Simulation summary

crystal & space group & case & method & remark & result \\
\hline
gas-phase dissociation NbO(OH)(OiPr)2⁻ → Nb(OH)(OiPr)2⁻ + O & - & - & ωB97M-V//ωB97X-D3(BJ) & not checked against measurements & dissociation energy at 0 K 7.51 eV \\
ZnTe & F-43m & H on Te's site, charge +1, H relaxed off the site, like an interstitial beside a vacancy & HSE06 & - & hydrogen–zinc separation (2 closest Zn atoms neighbouring H or its initial position) 1.80 angstrom; spring constant for stretching between hydrogen and each of the 2 closest zinc atoms adjacent to it or to its initial position 1.5 eV/Å²; distance r(H–Zn) to the 3rd–4th nearest Zn (counting atoms neighbouring H or its initial position) 4.03 angstrom; H–Zn bond-stretching force constant (3rd to 4th closest Zn atoms among the neighbours of H and of its original site) -0.1 eV/Å² \\
amorphous In-Ga-Zn oxide (In:Ga:Zn = 2:3:1) & - & O atom (bonded to 2 In and 2 Ga; 3.19 Å from the defect) at interstitial H (charge -1; as a hydroxyl; nearest metals In at 2.3 Å, Ga at 2.5 Å, Ga at 2.6 Å, Ga at 2.7 Å and Zn at 3.0 Å) & r2SCAN & such values missed their lab check; a learned potential made the glass; metals trap two of the electrons, and in HSE06 such forms are almost never as stable as charge +1; includes a lasting rearrangement of the glass & ¹⁷O quadrupole coupling C_Q (eQV_zz/h) 2.80 MHz; asymmetry η$_Q$ of the quadrupole coupling tensor 0.53 \\
a bilayer of α-In2Se3-type Al2Te3 (fourfold side down) in AbBcA CaAbC stacking & - & sites lettered from the bottom, anions in capitals & LDA & not checked against measurements; rough, as the gap is nearly or fully closed & valence band edge E$_v$ relative to the vacuum above the top surface -5.699 eV; conduction-band minimum (CBM) measured from the upper-surface vacuum level -5.704 eV \\
zinc-blende InP & F-43m & Be on In's site next to P on In's site, charge 0, Cs symmetry, local vibrational mode: the highest of 13 found about its light atoms & HSE06 at r2SCAN's lattice & further local modes may be missing & ω$_{harm}$ (64-site cell, 1 k-point) 487 1/cm \\
monoclinic InGaZnO$_4$ (indium gallium zinc oxide) & P2/m & defect pair of a zinc-on-gallium antisite and tungsten on the indium site, Ga and Zn ordered in rows, charge +1, spin 1/2, on the In site with 6 O at a mean 2.19 Å, about C1 symmetry, nucleus: O with 1 W at 2.03 Å, 1 Zn at 2.04 Å and 2 In at 2.21 to 2.24 Å, 2.03 Å from the atom with the most spin & r2SCAN on HSE06 geometries & in a test radical the isotropic part was over 25% off the all-electron value & a$_{iso}$(¹⁷O) -8.99 MHz; axial component of the ¹⁷O hyperfine tensor, (A∥ − A$_{iso}$)/2 -4.42 MHz \\
a-HfO$_2$/a-Al$_2$O$_3$ stack & - & O atom (bonded to 3 Al at 1.76 to 1.95 Å; 3.8 Å from the defect's centre; 5.6 Å into the amorphous Al2O3 from the interface) at interstitial H (charge +1; 4.9 Å into the amorphous Al2O3 from the interface) in a stack & PBEsol ΔSCF on HSE06 geometries & atoms' shifts narrowly missed their lab check; one small model of the interface & O 1s BE shift vs. the same atom without the defect 1.41 eV; O 1s core-level shift in the initial-state approximation, with respect to the same atom in the absence of the defect 1.36 eV; core-hole screening contribution to the O 1s shift with respect to the same atom in the absence of the defect 0.05 eV \\
ferroelectric lithium metaniobate & - & boron on the niobium site, under the most favourable growth conditions for the dopant, Δμ_B = -4.92 eV and Δμ_Nb = -7.57 eV relative to the elemental phases & r2SCAN with HSE06 band edges & not checked against measurements & formation energy at the VBM for charge state +4 -2.69 eV; formation energy at the VBM for charge state +3 -2.09 eV; formation energy at the VBM for charge state +2 0.29 eV; formation energy at the VBM for charge state +1 1.93 eV; formation energy at the VBM for charge state 0 4.43 eV; formation energy at the VBM for charge state -2 7.44 eV \\
AlN (aluminium nitride) & - & defect pair of a missing nitrogen atom and beryllium on the aluminum site, net magnetization 0 μB (q = 0), 1 μB (q = -1) & HISS & such values missed their lab check & ΔE$_{rel}$ at q = 0, initial geometry q = -1 0.90 eV; Huang–Rhys factor for lattice relaxation after the charge-state change -1 → 0, evaluated in charge state 0 16; effective vibrational energy ħΩ of the charge 0 state along the 0/-1 configuration coordinate 49 meV; ΔE$_{rel}$ at q = -1, initial geometry q = 0 0.88 eV; Huang–Rhys factor for lattice relaxation after the charge-state change 0 → -1, evaluated in charge state -1 15; effective vibrational energy ħΩ of the charge -1 state along the 0/-1 configuration coordinate 51 meV \\
clean (100) surface of germanium with p(2×2) ordering of buckled dimers & - & Cl atom (bonded to Al; one of 2 alike) of intact adsorbed AlCl3, θ = 0.78 nm⁻² & r2SCAN+rVV10 & - & bonded Cl–Al distance 2.10 angstrom; perpendicular height above the outermost heavy atom of the adsorbate-free substrate 3.5 angstrom \\
α-quartz SiO2 & P3221 & S on O's site next to Sn on Si's site, net spin 0 μB at charge 0 and 1 μB at charge -1 & HSE06 & one vibration describes it poorly; such barriers missed their lab check, and real ones can be far lower & classical barrier for electron capture at charge state 0 (configuration-coordinate diagram) 0.00 eV; Marcus barrier for conduction-band electron capture by the 0 charge state 0.00 eV \\
Al8SbAs7 & F-43m & Rh on Al's site, an ordered alloy, on the 16e site with 3 As + 1 Sb neighbours at a mean 2.49 Å & r2SCAN with HSE06 band edges & such peaks were too low in GaN & PL band maximum ħω_max for radiative capture of a CBM electron in charge state +1 0.80 eV \\